Calculated properties

r2SCAN+U shifted to the HSE06 gap run on tetragonal Co1 F6 Li1 Ni1 (P42nm, tetragonal) finished: no(589 nm) = 1.69, refractive index nc at 589 nm = 1.68
r2SCAN+rVV10 shifted to the HSE06 gap run on KNaTl2I4 (P2/m) finished: b-axis refractive index at 589 nm = 2.15, refractive index na at 589 nm = 2.15, RI (λ = 589 nm, ⊥ ab plane) = 2.19
r2SCAN+rVV10 shifted to the HSE06 gap run on tetragonal Br4 F1 Tl5 (I4/mmm, tetragonal) finished: no(589 nm) = 2.35, refractive index nc at 589 nm = 2.42
r2SCAN+rVV10 shifted to the HSE06 gap run on triclinic C26H32N4O8Zn (P-1, triclinic) finished: n(589 nm) at 51° from c = 1.54, refractive index at 589 nm for light polarized at 28° to b = 1.82, refractive index for 589 nm light polarised at an angle of 28° to the a-axis = 1.86
r2SCAN+rVV10 shifted to the HSE06 gap run on monoclinic Ba1 Se4 Si1 Sr1 (P21/m, monoclinic) finished: refractive index at 589 nm nearly normal to the bc plane = 2.39, b-axis refractive index at 589 nm = 2.40, n(589 nm) at 7° from c = 2.44
r2SCAN shifted to the HSE06 gap run on monoclinic Ba1 F6 Nb1 (C2/m, monoclinic) finished: n(589 nm) at 39° from c = 1.57, b-axis refractive index at 589 nm = 1.58, refractive index for 589 nm light polarised at an angle of 50° to the a-axis = 1.61
r2SCAN shifted to the HSE06 gap run on monoclinic lutetium oxyfluoride (P21/c, monoclinic) finished: refractive index n at 589 nm for polarisation normal to (100) = 1.74, refractive index nc at 589 nm = 1.80, b-axis refractive index at 589 nm = 1.81
r2SCAN+U+rVV10 shifted to the HSE06 gap run on monoclinic Br6 Cs1 Mg1 Ti1 (C2, monoclinic) finished: n(589 nm) at 37° from c = 1.80, refractive index for 589 nm light polarised at an angle of 38° to the a-axis = 1.82, b-axis refractive index at 589 nm = 1.83
r2SCAN+rVV10 shifted to the HSE06 gap run on monoclinic I2 Se2 Sr3 (C2/m, monoclinic) finished: n(589 nm) at 42° from c = 2.06, refractive index for 589 nm light polarised at an angle of 34° to the a-axis = 2.08, b-axis refractive index at 589 nm = 2.08
r2SCAN shifted to the HSE06 gap run on triclinic Bi3 O7 Sb1 (P-1, triclinic) finished: refractive index for 589 nm light polarised at an angle of 23° to the a-axis = 2.29, refractive index at 589 nm for light polarized at 42° to b = 2.34, n(589 nm) at 4° from c = 2.38
r2SCAN+rVV10 shifted to the HSE06 gap run on monoclinic Cs2 Np1 S6 Y2 (C2/m, monoclinic) finished: RI (λ = 589 nm, ⊥ ab plane) = 2.05, refractive index for 589 nm light polarised at an angle of 3° to the a-axis = 2.19, principal refractive index at 589 nm approximately along b* = 2.20
r2SCAN shifted to the HSE06 gap run on orthorhombic Al2 Ge1 S4 (Cccm, orthorhombic) finished: refractive index na at 589 nm = 2.78, b-axis refractive index at 589 nm = 3.04, refractive index nc at 589 nm = 2.97